Computed values

Ba2CN2BrI (space group Cm), neutral N-on-Br antisite, 28-atom cell; TASK (remark: doubtful: differences from other cells or methods may come from unequal k-meshes, smearings or other settings); maximum spin magnetic moment on a single atom: 1.276 μ_B
SnMn₂Sr₂O₈ (110) surface (space group C2/m), 15.5 Å thick film; DFT (PBEsol); maximum spin magnetic moment on a single atom: 2.503 μ_B
LaIr2O6 (space group P-31m); HSE06 hybrid DFT; maximum spin magnetic moment on a single atom: 0.869 μ_B
V4O3F5 (space group Imm2); r2SCAN+D3(BJ); maximum spin magnetic moment on a single atom: 1.939 μ_B
OsK₂Br₆ (001) surface (space group C2/m), 11.9 Å thick film; HSE12; maximum spin magnetic moment on a single atom: 1.505 μ_B
CaP2N4 (space group Cc), Mo substituting for P (site 2 of 2), 1 in 8; DD-RSH-CAM (remark: doubtful: differences from other cells or methods may come from unequal k-meshes, smearings or other settings); maximum spin magnetic moment on a single atom: 0.518 μ_B
CrCsTe₂ (112̄0) surface (space group R3̄m), 8.3 Å thick film; r2SCAN meta-GGA; maximum spin magnetic moment on a single atom: 3.492 μ_B
VRb₂F₄ (space group I4/mmm); r2SCAN+rVV10; maximum spin magnetic moment on a single atom: 2.397 μ_B